Computed values

[DFT-HSE06] dicobalt carbide (Pnnm), ε_biax = -1.5% in the (001) plane: lowest optical-branch frequency at the BZ center (negative for an imaginary mode) = 155.5 cm-1
[MACE-MPA-0 (machine-learned potential)] Ba1 Ca1 Ge6 Ir2 (Amm2): lowest optical-branch frequency at the BZ center (negative for an imaginary mode) = 74.23 cm-1
[DFT-r2SCAN] Ca1 Cu2 Ge2 Sc1 (P-3m1): lowest optical-branch frequency at the BZ center (negative for an imaginary mode) = 41.34 cm-1
[DFT-HSE06] As1 Cu1 Zn1 (P63mc), ε_biax = +1.6% in the (11-20) plane: lowest optical-branch frequency at the BZ center (negative for an imaginary mode) = 39.74 cm-1